Calculated properties

Crystal; System; Functional; Remark; Result
reaction 1/2 [RhCl3]2(g) → Rh(s) + 3/2 Cl2(g); -; ωB97M-V with measured sublimation enthalpies; this method missed its lab check; change in enthalpy on reaction, ΔH, at 298 K 0.31 eV
hydroxylated monoclinic ZrO2(-111), with 4.5 bridging OH per nm²; reaction RuCp2 → Ru(C5H5)* + C5H5* (RuCp2 = bis(cyclopentadienyl)ruthenium), 1.33 nm² cell; ωB97M-V//r2SCAN+rVV10; not checked against measurements; ΔE_rxn (separated reactants → adsorbed products, surface annealed) 0.57 eV
Ir(111), with a quarter layer of O in fcc hollows (2×2); "O atom (in C10H10Co2O4; bonded to C; O-C 1.15 Å; one of 2 alike) of reacted dicobalt hexacarbonyl tert-butylacetylene (split into C10H10Co2O4 (on Ir), CO (on Ir and O) and CO2 (with O from the slab, with no bond to the surface)), coverage 0.98 per nm²"; PBEsol ΔSCF on r2SCAN+rVV10 geometries; "not checked against measurements; other products may be lower"; core-level O 1s binding-energy shift (relative to O bonded to C in gaseous CCTBA, after adding the adsorbate-free surface's work function) -1.80 eV
the reaction CHNH* → HCN* + H* on Al-terminated θ-CuAl2(001); -; harmonic transition-state theory on optB88-vdW//rev-vdW-DF2; "the same calculation in rev-vdW-DF2 missed its lab check on barriers; the surface itself rearranges"; log10 of the reverse rate coefficient in s⁻¹ per surface site at 300 °C, for unit coverages of the reacting species 3.1